Task: estimate the DFT-PBEsol result for SrBi2Se6 (strontium bismuth selenide) (space group P-31m).
Answer: density of states within about 0.2 eV of the Fermi level 0.514 states/eV per atom

Task: estimate the r2SCAN+D3(BJ) result for pyrite-type SiN2 ([111] axis strained uniaxially by +1%).
Answer: energy relative to the unstrained cell 2.001 meV/atom and uniaxial stress, positive in tension 8.830 GPa

Task: estimate the PET-OMat-S (machine-learned potential) result for Hg6S2Se3Te (space group P3m1).
Answer: volume 30.5 Å³ per atom

Task: estimate the vdW-DF-C09 result for NiCu2Zn (space group P4/mmm) (remark: doubtful).
Answer: mean Fermi velocity 6.364 10⁵ m/s

Task: estimate the MACE-MPA-0 (machine-learned potential) result for ScAlCO (space group P6_3mc).
Answer: formation energy -1.81 eV per atom

Q: What does MACE-MPA-0 (machine-learned potential) give for the Ti-Mo-Al compound Ti3MoAl4 (space group C2)?
A: The volume is 15.8 Å³ per atom.

Q: What does DFT-PBEsol give for Mg2Cd3S3Se2 (space group R3m) (ε_biax = -1.5% in the (0001) plane)?
A: The volume is 24.8 Å³ per atom.

Task: estimate the DFT (r2SCAN) result for HfZr2MoN4 (hafnium zirconium molybdenum nitride) (space group P-6m2).
Answer: calculated band gap 0.00 eV